compound	symmetry	case	theory	remark	result
Zn2Ga2O5	R3m	+3% biaxial strain in the (10-10) plane, other dimensions held	r²SCAN	doubtful: two programs disagree under PBEsol	energy relative to the unstrained cell 22.79 meV/atom
tetragonal ZrO2	-	under +1.5% shear between [100] and [001]	PET-OMAD-S+D3(BJ) (machine-learned potential)	-	energy relative to the unstrained cell 0.403 meV/atom; shear stress 0.776 GPa
Mg6 O8 Ti1	Fm-3m	-0.75% [001] uniaxial strain	LDA	-	energy relative to the unstrained cell 0.392 meV/atom; uniaxial stress, positive in tension -1.764 GPa
CsPbCO3F	P-6m2	+1.5% biaxial strain in the (0001) plane	LDA	-	energy relative to the unstrained cell 3.095 meV/atom; mean in-plane stress, positive in tension 1.884 GPa
Al1 Ga3 N4	P-43m	-0.8% [001] uniaxial strain	GGA-PBEsol	-	energy relative to the unstrained cell 0.427 meV/atom; uniaxial stress, positive in tension -1.309 GPa
MgTiIrGa	F-43m	-1% uniaxial strain along [111]	GGA-PBEsol	-	energy relative to the unstrained cell 1.492 meV/atom; uniaxial stress, positive in tension -2.989 GPa
stannite-type Cu2ZnSnS4	-	+2.25% [100] uniaxial strain, lateral dimensions fixed	r2SCAN+D3(BJ)-ATM	-	energy relative to the unstrained cell 3.200 meV/atom; uniaxial stress, positive in tension 2.304 GPa
O2 S1 Se1 Sn1 Sr2	Cm	under biaxial strain of +0.5% in the (100) plane	PET-OMAD-S (machine-learned potential)	-	energy relative to the unstrained cell 0.388 meV/atom; mean in-plane stress, positive in tension 0.577 GPa
periclase (MgO)	-	under +4.5% shear between [001] and [110]	r²SCAN	-	energy relative to the unstrained cell 9.196 meV/atom; shear stress 7.051 GPa
hexagonal CdS	-	-2.25% [1-100] uniaxial strain, lateral dimensions fixed	optB86b-vdW	-	energy relative to the unstrained cell 3.778 meV/atom; uniaxial stress, positive in tension -1.817 GPa
Br5 I1 Li2 Te1	Cm	+2% [100] uniaxial strain	r2SCAN+D3(BJ)	-	energy relative to the unstrained cell 1.221 meV/atom; uniaxial stress, positive in tension 0.665 GPa
1T-HfS2	-	under +2.4% shear between [1-100] and [11-20]	r2SCAN+D3(BJ)	-	energy relative to the unstrained cell 2.516 meV/atom; shear stress 1.516 GPa